First-principles data

* vanadium tantalum tungsten carbide V3Ta2WC6 [P4mm]: SevenNet-0 (machine-learned potential) C44 35.57 GPa, Voigt-Reuss-Hill Poisson ratio ν_VRH 0.416, polycrystalline longitudinal sound velocity 6.240 km s⁻¹, isotropic aggregate VS 2.372 km s⁻¹, Debye characteristic temperature from elastic data 371.1 K
* ordered YTe0.5S0.5 [R3m]: PET-OMat-S (machine-learned potential) C44 58.59 GPa, Voigt-Reuss-Hill Poisson ratio ν_VRH 0.255, polycrystalline longitudinal sound velocity 4.805 km s⁻¹, isotropic aggregate VS 2.756 km s⁻¹, Debye characteristic temperature from elastic data 311.7 K
* ordered In0.25Ga0.75Sb [I-42m]: DFT (LDA) C44 37.81 GPa, ω_max(Γ) of the simulation cell 226.3 cm-1, Voigt-Reuss-Hill Poisson ratio ν_VRH 0.264, theoretical Vickers hardness (Hv, empirical model) 4.499 GPa, polycrystalline longitudinal sound velocity 4.034 km s⁻¹, isotropic aggregate VS 2.283 km s⁻¹
* SrN2 (strontium pernitride) [I4/mmm]: PET-OMAD-S (machine-learned potential) C44 13.15 GPa, Voigt-Reuss-Hill Poisson ratio ν_VRH 0.339, polycrystalline longitudinal sound velocity 5.155 km s⁻¹, isotropic aggregate VS 2.545 km s⁻¹, Debye characteristic temperature from elastic data 347.0 K
* intermetallic TiNiCuAl [F-43m]: DFT-PBEsol C44 109.0 GPa, Voigt-Reuss-Hill Poisson ratio ν_VRH 0.320, polycrystalline longitudinal sound velocity 6.318 km s⁻¹, isotropic aggregate VS 3.254 km s⁻¹, Debye characteristic temperature from elastic data 464.3 K
* tantalum titanium germanide Ta2Ti3Ge [R-3m]: MACE-MPA-0 (machine-learned potential) C44 65.43 GPa, Voigt-Reuss-Hill Poisson ratio ν_VRH 0.347, polycrystalline longitudinal sound velocity 4.356 km s⁻¹, isotropic aggregate VS 2.107 km s⁻¹, Debye characteristic temperature from elastic data 276.9 K
* Zn4S2SeTe [P-4m2]: Stillinger-Weber (force field) C44 40.72 GPa, Voigt-Reuss-Hill Poisson ratio ν_VRH 0.328, polycrystalline longitudinal sound velocity 5.343 km s⁻¹, isotropic aggregate VS 2.704 km s⁻¹, Debye characteristic temperature from elastic data 317.5 K
* rubidium lithium cadmium fluoride RbLiCdF6 [P312]: DFT-PBEsol C44 11.81 GPa, Voigt-Reuss-Hill Poisson ratio ν_VRH 0.350, polycrystalline longitudinal sound velocity 3.200 km s⁻¹, isotropic aggregate VS 1.536 km s⁻¹, Debye characteristic temperature from elastic data 200.4 K